We ran DFT (PBE) on Ru2Ni2GeSi (P-6m2) and found that its density of electronic states g(E) within roughly 0.2 eV on either side of the Fermi level is 0.788 states/eV per atom.

We ran DFT (PBE) on chalcopyrite AgAlSe2 (I-42d) (+3% biaxial strain in the (110) plane, other dimensions held) and found that its mean distance to the closest neighbouring atom is 2.524 Å, its d<sub>min</sub>(Al–first shell) is 2.459 Å and its maximum distance from Al to its first-shell neighbors is 2.470 Å.

We ran DFT (r2SCAN) on TiWCu2 (P4mm) and found that its crystal density is 10.69 g/cm3, its mean distance to the closest neighbouring atom is 2.594 Å, its lattice constant a is 3.143 Å, its lattice parameter c is 5.640 Å and its average nearest-neighbor distance at the 14-coordinate W site is 2.826 Å.

We ran DFT (r2SCAN) on NaLaTi2O6 (I-42m) and found that its atomic volume is 12 Å³ per atom.

When GeSi2O6 (C222) (at 6 GPa) is calculated with hybrid DFT (HSE06), the calculated min. direct gap is 6.770 eV.

When AlAs<sub>2</sub>Ga<sub>5</sub>N<sub>4</sub> (P3m1) (under +1.5% shear between [0001] and [1-100]) is calculated with HSE03, the calculated E<sub>g</sub> is 0.0 eV.

We ran DFT (PBE) on Cd<sub>2</sub>SSe (P-4m2) (ε<sub>biax</sub> = +1.5% in the (001) plane, all other strains zero) and found that its lowest zone-centre optic mode frequency (negative when imaginary) is 50.91 cm-1.

We ran DFT (PBEsol) on Sn2Ge3SiN8 (Cm) (+1.5% biaxial strain in the (001) plane, other dimensions held) and found that its lowest zone-centre optic mode frequency (negative when imaginary) is 120.8 cm-1.